DFT results

PET-MAD-S 1.6 (machine-learned potential) predicts that AcGaF6 (space group R-3m) has a lowest optical phonon at the zone centre (negative if imaginary) of 36.19 cm⁻¹.

PET-OMAD-S (machine-learned potential) predicts that Pt7Ag4 (space group C2/m) has a lowest optical phonon at the zone centre (negative if imaginary) of 54.65 cm⁻¹.

MACE-MPA-0 (machine-learned potential) predicts that MgHfZn (space group P4/nmm) (remark: doubtful: it relaxed to a cell whose proportions differ from the given one's by over 8%) has a lowest optical phonon at the zone centre (negative if imaginary) of 76.60 cm⁻¹.

PBEsol gives ordered Hg0.5Zn0.5S (space group Cm) a lowest optical phonon at the zone centre (negative if imaginary) of 24.73 cm⁻¹.

PET-OMat-S (machine-learned potential) gives Zr4CoPt (space group I422) a lowest optical phonon at the zone centre (negative if imaginary) of 78.26 cm⁻¹.

PET-OMat-S (machine-learned potential) predicts that MgZnGa (space group P-6m2) has a lowest optical phonon at the zone centre (negative if imaginary) of 96.18 cm⁻¹.

PBEsol gives AuAgCuIn (space group P3m1) a lowest optical phonon at the zone centre (negative if imaginary) of 56.77 cm⁻¹.

PET-OMat-S (machine-learned potential) predicts that Zr4FeCu3 (space group P4/mmm) has a lowest optical phonon at the zone centre (negative if imaginary) of 47.59 cm⁻¹.

PBEsol predicts that La3GeS2 (space group P-3m1) has a lowest optical phonon at the zone centre (negative if imaginary) of 82.01 cm⁻¹.

SevenNet-0+D3(BJ) (machine-learned potential) predicts that Rb2HOCl (space group P21/m) has a lowest optical phonon at the zone centre (negative if imaginary) of 36.67 cm⁻¹.

PET-OMAD-S (machine-learned potential) gives BaSr4Zn (space group P4/mmm) a lowest optical phonon at the zone centre (negative if imaginary) of 31.13 cm⁻¹.

SevenNet-l3i5 (machine-learned potential) gives La4GeSb (space group P21/m) (remark: doubtful: it relaxed to a cell whose proportions differ from the given one's by over 8%) a lowest optical phonon at the zone centre (negative if imaginary) of 33.57 cm⁻¹.

PET-MAD-S 1.6 (machine-learned potential) gives RaCa2Sb2 (space group P-3m1) a lowest optical phonon at the zone centre (negative if imaginary) of 48.74 cm⁻¹.

PET-OMAD-S (machine-learned potential) gives ordered MgZr0.5Ti0.5 (space group P4mm) a lowest optical phonon at the zone centre (negative if imaginary) of 120.6 cm⁻¹.

PBEsol predicts that NbPd3Zn2 (space group P4/mmm) has a lowest optical phonon at the zone centre (negative if imaginary) of 87.38 cm⁻¹.

PET-OMat-S (machine-learned potential) gives La3RhAl3Ge2 (space group P-62m) a lowest optical phonon at the zone centre (negative if imaginary) of 73.37 cm⁻¹.

PBEsol predicts that FrHPo (space group Amm2) has a lowest optical phonon at the zone centre (negative if imaginary) of 34.58 cm⁻¹.

PBEsol predicts that Ti3VFe4 (space group P4/mmm) has a lowest optical phonon at the zone centre (negative if imaginary) of 94.15 cm⁻¹.

PBEsol gives PtNiGa (space group C2/m) a lowest optical phonon at the zone centre (negative if imaginary) of 84.97 cm⁻¹.

PBEsol predicts that Ag3Cu2 (space group R-3m) has a lowest optical phonon at the zone centre (negative if imaginary) of 51.93 cm⁻¹.

PET-OMat-S (machine-learned potential) predicts that Ba2AuCu (space group Amm2) has a lowest optical phonon at the zone centre (negative if imaginary) of 58.72 cm⁻¹.

PBEsol predicts that Cd4MnS4Se (space group I-4) has a lowest optical phonon at the zone centre (negative if imaginary) of 51.92 cm⁻¹.

PBEsol gives ZrCoCu2 (space group I4/mmm) a lowest optical phonon at the zone centre (negative if imaginary) of 144.4 cm⁻¹.

PBEsol predicts that ordered Ta0.8Nb0.2W (space group P4/mmm) has a lowest optical phonon at the zone centre (negative if imaginary) of 42.04 cm⁻¹.